r2SCAN + spin-orbit coupling gives orthorhombic Co3NbTi2 [No. 74] a magnetic anisotropy constant of 0.0056 MJ/m³. r2SCAN+rVV10 with HSE06 band edges gives a Va_S center in triclinic ScPSe3S [No. 2] (growth conditions giving the lowest defect formation energy) (remark: further charges may be stable) a formation energy with Fermi level at valence band top (charge +1) of 0.68 eV. r2SCAN+rVV10 with HSE06 band edges gives PbSe (100) (Fm-3m) on GeO2 (100) (P42/mnm) (remark: this method missed its lab check) a conduction offset (film less substrate) of 0.53 eV. HSE06 + spin-orbit coupling predicts that negative charge carriers (e⁻) in tetragonal Be5Te3Se2 [No. 119] has a highest power factor over relaxation time (with a coefficient of at least 100 microvolt per K, 900 K) of 37 ×10¹⁰ W/(m K² s). r²SCAN gives orthorhombic IrRu2Fe [No. 62] a field gradient Vzz (Ir) of 2.46 ×10²¹ V/m², a field gradient's asymmetry (Ir) of 0.01, a quadrupole coupling size (Ir) of 48.6 MHz and a highest NQR line (Ir) of 24.3 MHz. r²SCAN gives tetragonal Ir2NiHf [No. 123] a field gradient Vzz (Ir) of 12.9 ×10²¹ V/m², a field gradient's asymmetry (Ir) of 0.15, a quadrupole coupling size (Ir) of 254 MHz and a highest NQR line (Ir) of 127 MHz. r2SCAN with HSE06 band edges gives a W_Sb center in trigonal PdLaSbO6 [No. 149] a transition level above valence band (+1/0) of 2.55 eV and a transition level below conduction band (+1/0) of 1.00 eV. r²SCAN gives orthorhombic Rb2MoO6Se [No. 62] (at a temperature of 300 K) a median lifetime (heat carriers along the worst direction) of 5.3 ps. r2SCAN+rVV10 shifted to the HSE06 gap gives orthorhombic barium triselenide (BaSe3) [No. 18] a direct absorption at 589 nm of 28 per μm. HSE06 + spin-orbit coupling predicts that tetradymite-type Sb2Te2Se has a undoped Seebeck coefficient (a, 900 K) of -36 μV/K. r2SCAN+rVV10 predicts that trigonal GaGeAsS [No. 156] has a rms displacement along one axis at 0 K (Ga) of 0.045 Å, a rms displacement along one axis at 0 K (Ge) of 0.043 Å, a rms displacement along one axis at 0 K (As) of 0.043 Å and a rms displacement along one axis at 0 K (S) of 0.053 Å. r²SCAN gives Au-197 Moessbauer spectrometry of orthorhombic AuFr3Si4 [No. 59] a quadrupole splitting (Au) of -5.26 mm/s, a field gradient Vzz (Au) of -49.6 ×10²¹ V/m² and a field gradient's asymmetry (Au) of 0.09. r2SCAN + spin-orbit coupling gives hexagonal Mn4Sb3Te [No. 187] a magnetic anisotropy constant of -1.17 MJ/m³ and a magnetic anisotropy energy of -0.33 meV per magnetic atom. r²SCAN gives tetragonal Bi2IrTi4 [No. 140] a quadrupole coupling size (Ir) of 214 MHz, a highest NQR line (Ir) of 108 MHz and a field gradient's asymmetry (Bi) of 0.31. r²SCAN predicts that orthorhombic Ga2CoCa [No. 63] has a Curie Weiss temperature of 14 K. HSE predicts that a Cr_Mg center in AlMgO glass (atomic ratio Al:Mg:O = 28.6:14.3:57.1) (site average) (remark: this method failed its lab check; a learned potential made the glass) has a transition level above valence band (+2/+1) of 0.95 eV, a transition level below conduction band (+2/+1) of 4.23 eV, a transition level above valence band (+1/0) of 2.82 eV, a transition level below conduction band (+1/0) of 2.36 eV, a transition level above valence band (+3/+1) of 0.53 eV and a transition level below conduction band (+3/+1) of 4.65 eV. r2SCAN+U shifted to the HSE06 gap predicts that orthorhombic CeClF2 [No. 63] has an onset of direct absorption at 1 per μm of 4.78 eV, a calculated onset above band gap of 0.05 eV, an onset of direct absorption at 10 per μm of 7.51 eV, a direct absorption at 589 nm of 0.00 per μm and an efficiency of an ideal solar cell 0.5 μm thick by direct absorption of 0.0 %. r²SCAN predicts that orthorhombic IrRuGe2 [No. 26] has a field gradient Vzz (Ir) of 19.5 ×10²¹ V/m² and a field gradient's asymmetry (Ir) of 0.55. r2SCAN+rVV10 predicts that monoclinic As2Se2S [No. 12] has a rms displacement along one axis at 0 K (As) of 0.049 Å, a rms displacement along one axis at 0 K (Se) of 0.047 Å and a rms displacement along one axis at 0 K (S) of 0.055 Å. r²SCAN gives tetragonal AuCu4La2Ge3 [No. 115] a quadrupole coupling size (Au) of 308 MHz and a highest NQR line (Au) of 154 MHz. r2SCAN + spin-orbit coupling predicts that tetragonal ZnFeZr2 [No. 123] has an orbital moments (spins along c, Zr) of -0.017 μB, an orbital moments (spins along a, Zr) of -0.016 μB and an orbital moments (spins along a, Fe) of 0.035 μB. r2SCAN + spin-orbit coupling predicts that negative charge carriers (e⁻) in orthorhombic lutetium tritelluride (LuTe3) [No. 63] (remark: The undoped crystal's own electrons and holes change the coefficient by 10 μV/K or more up to 10²¹ per cm³ at 300 K, up to 10²¹ at 600 K and up to 10²¹ at 900 K, and the second set's often at heavier doping and lower temperature too. Those values hang on the overlap, and on giving electrons and holes the same relaxation time. r2SCAN can close a real gap) has a Seebeck coefficient at 600 K (doping 1e+21 per cm³) of -4 μV/K. r²SCAN predicts that orthorhombic Cu5Pt6W [No. 65] has a field gradient's asymmetry (W) of 0.24. r2SCAN+U gives MgCoMn3O8 [Cm] an elastic constant (C44) of 72.4 GPa, an elastic constant (C55) of 50.6 GPa, an elastic constant (C66) of 52.6 GPa, an elastic constant (C15) of -17.1 GPa, an elastic constant (C25) of 11.6 GPa and an elastic constant (C35) of 17.0 GPa. r2SCAN+rVV10 gives triclinic AuRbI2Br6 [No. 2] a quadrupole coupling size (Au) of 84.8 MHz and a highest NQR line (Au) of 43.8 MHz. r2SCAN with HSE06 band edges predicts that a Va_O center in monoclinic NbCuO3 [No. 14] (lattice site 4e (0.25, 0.62, 0.01), growth environment where the defect forms most readily) (remark: further charges may be stable) has a formation energy with Fermi level at valence band top (charge +2) of 0.29 eV. r²SCAN gives CoZr2S4 [Cm] a mean spins with what they induce (Co) of 1.31 μB. r2SCAN+rVV10 gives a random alloy of Cd0.75Mn0.25Se [F-43m] a mixing energy of 4.7 meV/atom, an interaction parameter of 0.050 eV per shared site, a net spin moment of 0.00 μB/atom and a volume above Vegard's law of 0.1 %. r2SCAN + spin-orbit coupling gives orthorhombic Pd3Rh3Fe2 [No. 47] an orbital moments (spins along c, Fe) of 0.056 μB and an orbital moments (spins along a, Fe) of 0.060 μB. r²SCAN gives orthorhombic PtRhBa2 [No. 38] a field gradient Vzz (Rh) of -2.54 ×10²¹ V/m², a field gradient's asymmetry (Rh) of 0.93, a field gradient Vzz (Pt) of -16.7 ×10²¹ V/m² and a field gradient's asymmetry (Pt) of 0.27. r²SCAN predicts that monoclinic TiPb3O5 [No. 4] has a rms displacement along one axis at 298 K (Pb) of 0.113 Å, a rms displacement along one axis at 298 K (Ti) of 0.093 Å and a rms displacement along one axis at 298 K (O) of 0.127 Å. r2SCAN+U gives GaAlVF6 [P312] a rms displacement at 298 K (F, c) of 0.163 Å and a rms displacement at 298 K (F, perpendicular to c) of 0.133 Å.